Simulation summary

## cubic scandium(III) oxide, F(O) defect, lowest-energy structure taken separately for each charge
DD-r2SCAN results
remark: not checked against measurements
acceptor ionization energy (-1/0): 6.05 eV
dε(0/-1)/dP, referenced to the VBM: 20 meV/GPa
pressure derivative of the (0/-1) level depth below the conduction-band minimum: -12 meV/GPa

## Hf_Mo point defect in suspended monolayer 2H-MoSe2
hybrid DFT (HSE06) results
remark: such values missed their lab check
(-2/-1) defect level above the top of the valence band: 1.56 eV
(-2/-1) defect level below the bottom of the conduction band: 0.41 eV
(-1/-2) transition level referenced to vacuum: -4.16 eV

## baddeleyite-type hafnium dioxide, Ca(Hf) defect, lowest-energy structure taken separately for each charge
DD-r2SCAN results
remark: a doubtful state; not checked against measurements
(-2/0) defect level above the top of the valence band: 1.59 eV
dε(0/-2)/dP, referenced to the VBM: 13 meV/GPa
pressure derivative of the (0/-2) level depth below the conduction-band minimum: -5 meV/GPa

## oxygen interstitial defect in amorphous In-Ga-Zn oxide of metal composition In:Ga:Zn = 1:3:6, at a site where it rests at charge 0 as a peroxide ion, with O bonded to Ga at 1.94 Å, Ga at 1.97 Å, Zn at 2.35 Å, and O bonded to Zn at 2.06 Å, Zn at 2.32 Å, Zn at 2.49 Å
hybrid DFT (HSE06) results
remark: a learned potential made the glass; not checked against measurements, and a related check on crystals missed; one site in one model
(-2/0) defect level above the top of the valence band: 0.94 eV

## orthorhombic HfZrO4 (HZO) in #65, Ga(Hf) defect
r2SCAN with HSE06 band edges + a polaron self-interaction correction results
remark: the host's gap may be too narrow; the carriers probably lie mostly on the host's atoms; this method missed its lab check
acceptor ionization energy (-1/0): 0.78 eV
(-1/0) defect level below the bottom of the conduction band: 4.51 eV

## rutile germanium oxide, B(O) defect
r2SCAN with HSE06 band edges results
remark: a charge may not be stable; the host's gap may be too narrow; the carriers probably lie mostly on the host's atoms
(+2/+3) defect level above the top of the valence band: 2.73 eV
(+2/+3) defect level below the bottom of the conduction band: 1.03 eV
(+1/+2) defect level above the top of the valence band: 2.87 eV
(+1/+2) defect level below the bottom of the conduction band: 0.88 eV

## MgO (magnesia), nearest-neighbor V(O)–V(O) pair, lowest-energy structure taken separately for each charge
DFT (r2SCAN) results
remark: not checked against measurements
(0/+1) defect level above the top of the valence band: 3.36 eV
dε(+1/0)/dP, referenced to the VBM: -3 meV/GPa
pressure derivative of the (+1/0) level depth below the conduction-band minimum: 65 meV/GPa

## P-for-S substitution in a freestanding 1T-phase HfS2 monolayer
r2SCAN+rVV10 results
remark: one charge is never the lowest in HSE06 (negative U); such values missed their lab check
(0/+1) defect level above the top of the valence band: 0.28 eV
donor ionization energy (0/+1): 1.34 eV
(+1/0) transition level referenced to vacuum: -6.43 eV
acceptor ionization energy (-1/0): 0.47 eV
(-1/0) defect level below the bottom of the conduction band: 1.16 eV
(0/-1) transition level referenced to vacuum: -6.24 eV

## an adatom of S on free-standing monolayer 1T-ZrS2
r2SCAN+rVV10 results
remark: the carrier is lower when delocalised; one charge is never the lowest in HSE06 (negative U); such values missed their lab check
acceptor ionization energy (-1/0): 2.09 eV
(-1/0) defect level below the bottom of the conduction band: -0.56 eV
(0/-1) transition level referenced to vacuum: -4.71 eV
(-2/-1) defect level above the top of the valence band: 1.14 eV
(-2/-1) defect level below the bottom of the conduction band: 0.40 eV
(-1/-2) transition level referenced to vacuum: -5.66 eV

## monoclinic GaAl7N8 in #8, Cr(Al) defect, alloy with ordered site occupancy, 4b crystallographic site with 4 adjacent nitrogen atoms, 1.89 Å away on average
r2SCAN with HSE06 band edges results
remark: less sure for a partly filled d or f shell; a charge may not be stable; an unsure finite-size correction; the host's gap may be too narrow; this method missed its lab check
(+2/+3) defect level above the top of the valence band: 0.13 eV
(+2/+3) defect level below the bottom of the conduction band: 5.10 eV

## a-InGaZnO4 with interstitial O, at a site where it rests at charge 0 as a peroxide ion, with O bonded to Ga at 1.96 Å, Zn at 2.07 Å, In at 2.38 Å, and O bonded to Ga at 2.05 Å, Ga at 2.12 Å, In at 2.38 Å
hybrid DFT (HSE06) results
remark: a learned potential made the glass; not checked against measurements, and a related check on crystals missed; one site in one model; includes a lasting rearrangement of the glass
(-2/0) defect level above the top of the valence band: 1.55 eV

## AlSb (aluminum antimonide), Mo(Al) defect
DD-RSH-CAM results
remark: spin-orbit coupling matters here, and is left out; less sure for a partly filled d or f shell
(0/+1) defect level above the top of the valence band: 0.58 eV
donor ionization energy (0/+1): 1.21 eV
acceptor ionization energy (-1/0): 1.08 eV
(-1/0) defect level below the bottom of the conduction band: 0.71 eV

## N on S's site in free-standing monolayer 1T-SnS2
r2SCAN+rVV10 + spin-orbit coupling results
remark: such values missed their lab check
acceptor ionization energy (-1/0): 1.25 eV
(-1/0) defect level below the bottom of the conduction band: 0.70 eV
(0/-1) transition level referenced to vacuum: -5.86 eV

## interstitial Ga inside the layer in free-standing monolayer GaTe
r2SCAN+rVV10 results
remark: such values missed their lab check
(-1/+1) defect level above the top of the valence band: 1.21 eV
(-1/+1) defect level below the bottom of the conduction band: 0.64 eV
(+1/-1) transition level referenced to vacuum: -4.33 eV

## W adatom on free-standing monolayer h-BN
dielectric-dependent range-separated hybrid r2SCAN results
remark: such values missed their lab check
(0/+1) defect level above the top of the valence band: 2.88 eV
(+1/0) transition level referenced to vacuum: -4.97 eV
acceptor ionization energy (-1/0): 6.50 eV
(0/-1) transition level referenced to vacuum: -1.35 eV

## Ag_In in free-standing monolayer InSe
rev-vdW-DF2 results
remark: such values missed their lab check
(+1/+2) defect level above the top of the valence band: -0.78 eV
(+1/+2) defect level below the bottom of the conduction band: 2.24 eV
(+2/+1) transition level referenced to vacuum: -6.94 eV
(0/+1) defect level above the top of the valence band: -0.20 eV
donor ionization energy (0/+1): 1.66 eV
(+1/0) transition level referenced to vacuum: -6.36 eV

## ferroelectric LN, C(Nb) defect
hybrid DFT (HSE06) results
remark: the host's gap is unsure; not checked against measurements
(-1/+3) defect level above the top of the valence band: 1.65 eV
(-1/+3) defect level below the bottom of the conduction band: 3.58 eV

## Si (silicon), Y(Si) defect, lowest-energy structure taken separately for each charge
hybrid DFT (HSE06) results
(0/+1) defect level above the top of the valence band: 0.26 eV
dε(+1/0)/dP, referenced to the VBM: 4 meV/GPa
pressure derivative of the (+1/0) level depth below the conduction-band minimum: -22 meV/GPa

## copper interstitial in amorphous In2O3, averaged over cells with only the lowest-energy site of each counted
DD-PBE0 on r2SCAN geometries results
remark: not checked against measurements; a learned potential made the glass; charge or spin leaves the guest in some cells; an electronic state is unsure
(+1/+2) defect level above the top of the valence band: 2.34 eV

## an adatom of Bi on free-standing monolayer GaS
rev-vdW-DF2 results
remark: such values missed their lab check
(+1/+2) defect level above the top of the valence band: -0.67 eV
(+1/+2) defect level below the bottom of the conduction band: 3.10 eV
(+2/+1) transition level referenced to vacuum: -7.12 eV
(0/+1) defect level above the top of the valence band: 1.06 eV
donor ionization energy (0/+1): 1.37 eV
(+1/0) transition level referenced to vacuum: -5.39 eV

## substitutional OH on the Se site in freestanding single-layer 1T-HfSe2
r2SCAN+rVV10 + spin-orbit coupling results
remark: a shallow level, mostly set by the cell's size; depends on the cell's size; one charge is never the lowest in HSE06 (negative U); such values missed their lab check
(0/+1) defect level above the top of the valence band: 0.61 eV
donor ionization energy (0/+1): 0.18 eV
(+1/0) transition level referenced to vacuum: -5.11 eV

## oxygen interstitial defect in amorphous In-Ga-Zn oxide of metal composition In:Ga:Zn = 2:1:2, site hosting a peroxo group at net defect charge 0, with Ga–O (1.98 Å) and In–O (2.24 Å) bonds to one atom and two Zn–O bonds (1.95, 1.99 Å) to the other
hybrid DFT (HSE06) results
remark: a learned potential made the glass; not checked against measurements, and a related check on crystals missed; one site in one model
(-2/0) defect level above the top of the valence band: 1.39 eV

## Ti_Te point defect in suspended monolayer 2H-MoTe2
rev-vdW-DF2 results
remark: the same atoms are lower as another defect; such values missed their lab check
acceptor ionization energy (-1/0): 1.29 eV
(-1/0) defect level below the bottom of the conduction band: -0.19 eV
(0/-1) transition level referenced to vacuum: -3.79 eV

## ferroelectric lithium tantalate in #161, Ti(Li) defect
r2SCAN with HSE06 band edges results
remark: less sure for a partly filled d or f shell; the host's gap is unsure; this method missed its lab check
(+2/+3) defect level above the top of the valence band: 3.89 eV
(+2/+3) defect level below the bottom of the conduction band: 1.55 eV
(+1/+2) defect level above the top of the valence band: 4.57 eV
(+1/+2) defect level below the bottom of the conduction band: 0.87 eV